Compound, Symmetry, System, Theory, Remark, Result
BaSrCdB₂O₆, Cm, -, LDA, -, volume 12.4 Å³ per atom
ordered Mg₀.₂₅Cd₀.₂₅Zn₀.₅Te₀.₅S₀.₅, Cm, -, optPBE-vdW, -, volume 27.2 Å³ per atom
YTeH, P63/mmc, -, LDA, -, mean electron effective mass 0.29 electron masses
Cs2GeCl5Br, I4mm, -, vdW-DF2, doubtful, hole mass (harmonic mean over directions) 1.422 m_e
Cs2AgBr, R3m, -, MACE-MPA-0 (machine-learned potential), -, elastic constant C44 4.47 GPa; Poisson's ratio (Hill average) 0.323; longitudinal speed of sound in a polycrystal 1.731 km/s; transverse speed of sound in a polycrystal 0.885 km/s; elastic Debye temperature 78.20 K
CoPt₄, I4/m, -, LDA, -, net magnetic moment 0.55 μB per atom
MgZnS2, I-42d, "+3% uniaxial strain along [110], other dimensions held", r2SCAN, without LO-TO splitting, highest zone-center phonon frequency 338 cm⁻¹
W₃VC₄, Amm2, -, PBEsol, -, elastic Debye temperature 644.6 K
Sc3AlN4, Pm-3m, at 20 GPa, PBEsol on HSE06 bands + spin-orbit coupling, -, electron mobility at 300 K (mean over directions) 411.4 cm²/(V s); hole mobility at 300 K (mean over directions) 262.2 cm²/(V s)
TiPtNi₂, P4/mmm, -, PET-OMat-S (machine-learned potential), -, bulk modulus 215 GPa
Li₂MgCl₄, Cmmm, -, HSE06+BSE, -, binding energy of the lowest direct exciton 0.682 eV; energy of the lowest bright exciton 6.618 eV; refractive index at 589 nm with excitons 1.838
ordered CrS₁.₅Se₀.₅, P3m1, pressurized to 8 GPa, LDA, without LO-TO splitting, highest zone-center phonon frequency 533 cm⁻¹